B2GP-PLYP-D3(BJ)//ωB97X-D3(BJ) predicts that the reaction PbI₃(g) + e⁻ → PbI₂⁺(g, rearranged) + I⁻(g) + e⁻ (remark: not checked against measurements) has a thermochemical threshold energy at 0 K of 6.27 eV.
r²SCAN+rVV10 predicts that one N2 molecule on free-standing monolayer h-BN with a triangular nine-atom hole (six B and three N) whose 9 rim atoms each carry one H (remark: a lower path may be missing) has a zero-point correction to the energy relative to the free gas (at the transition state for passing through) of 0.019 eV.